Calculated properties

[r2SCAN] Pm₃CO₂ [C2/c, #15]: density = 8.04 g/cm³, energy above the lowest-energy combination of other phases = -49 meV/atom, Fermi-level density of states = 0.20 per eV per atom